Calculated properties

Ta3Sn in P4/mmm, No. 123 by r2SCAN → ρλ perpendicular to the c-axis 13.48 10⁻¹⁶ Ω m², c-axis resistivity–mean free path product 9.239 10⁻¹⁶ Ω m²
HfTiCN in R3m, No. 160 by r2SCAN → ρλ perpendicular to the c-axis 9.710 10⁻¹⁶ Ω m², c-axis resistivity–mean free path product 9.694 10⁻¹⁶ Ω m²
Ca2RhNiGe2 in P-4m2, No. 115 by PBEsol → ρλ perpendicular to the c-axis 11.37 10⁻¹⁶ Ω m², c-axis resistivity–mean free path product 18.68 10⁻¹⁶ Ω m², Voigt-Reuss-Hill Poisson ratio ν_VRH 0.345, v_L (polycrystal) 4.046 km s⁻¹
Ti2Mo in I4/mmm, No. 139 by PBEsol → ρλ perpendicular to the c-axis 5.225 10⁻¹⁶ Ω m², c-axis resistivity–mean free path product 9.859 10⁻¹⁶ Ω m²